Task: estimate the DFT (r2SCAN) result for V3Cr6Mo3Ge4 in P1, triclinic.
Answer: D_calc 8.360 g/cm³, average distance from each atom to its closest neighbor 2.397 Å, cell parameter a 6.621 Å, lattice constant b 6.625 Å, lattice parameter c 6.644 Å and mean Mo–neighbor distance (14 nearest neighbors) 2.736 Å

Task: estimate the DFT (r2SCAN) result for ordered Cd0.2Zn0.8Se0.3S0.5Te0.2 in C2, monoclinic.
Answer: D_calc 4.997 g/cm³, average distance from each atom to its closest neighbor 2.422 Å, cell parameter a 5.704 Å, lattice constant b 28.61 Å, lattice parameter c 5.704 Å and conventional unit cell angle β 90.53 °

Task: estimate the DFT (r2SCAN) result for La3Ag3Ga6AlIn2 in F222.
Answer: D_calc 7.327 g/cm³, average distance from each atom to its closest neighbor 2.714 Å, cell parameter a 6.180 Å, lattice constant b 11.19 Å, lattice parameter c 18.55 Å and mean Al–neighbor distance (4 nearest neighbors) 2.617 Å

Task: estimate the DFT (r2SCAN) result for Al4Ga3B3P8As2 in Cm.
Answer: D_calc 3.455 g/cm³, average distance from each atom to its closest neighbor 2.198 Å, cell parameter a 30.39 Å, lattice constant b 3.673 Å, lattice parameter c 6.443 Å and conventional unit cell angle β 92.95 °

Task: estimate the hybrid DFT (HSE06) result for ordered Cs1.5Rb0.5TeCl4Br2 in P-4m2, tetragonal.
Answer: D_calc 3.476 g/cm³, average distance from each atom to its closest neighbor 2.866 Å, cell parameter a 7.722 Å, lattice parameter c 10.76 Å, mean Cs–neighbor distance (12 nearest neighbors) 3.853 Å and mean Rb–neighbor distance (12 nearest neighbors) 3.820 Å

Task: estimate the DFT (r2SCAN) result for Ba2ScBiO2Te3 in Cm, monoclinic.
Answer: D_calc 5.996 g/cm³, average distance from each atom to its closest neighbor 2.478 Å, cell parameter a 14.45 Å, lattice constant b 4.316 Å, lattice parameter c 9.888 Å and conventional unit cell angle β 122.1 °

Q: What does DFT-PBEsol give for YCoIr4 in Cmmm, orthorhombic?
A: The D_calc is 15.80 g/cm³, the average distance from each atom to its closest neighbor is 2.569 Å, the cell parameter a is 5.287 Å, the lattice constant b is 8.664 Å, the lattice parameter c is 4.207 Å and the mean Co–neighbor distance (6 nearest neighbors) is 2.490 Å.

Q: What does DFT (r2SCAN) give for ordered Ru2PdNiSi3.5Ge0.5 in Cm, monoclinic?
A: The D_calc is 7.676 g/cm³, the average distance from each atom to its closest neighbor is 2.386 Å, the cell parameter a is 11.13 Å, the lattice constant b is 6.149 Å, the lattice parameter c is 8.441 Å and the conventional unit cell angle β is 131.2 °.